Simulation summary

## hydroxylated anatase TiO2(001), with 4.7 terminal OH per nm², Ti atom (in I3Ti; bonded to 3 I, and to 2 O of the surface) of the adsorbed product of the step O-H* + TiI4 → O-TiI3* + HI, coverage 0.78 per nm²
HSE06 ΔSCF on r2SCAN+rVV10 geometries results
remark: its lab check passed, but had no case like this; the real surface's full reconstruction is left out; the product may have lower forms; less sure for a transition metal in a compound
Ti 2p3/2 BE shift from the substrate signal: -1.46 eV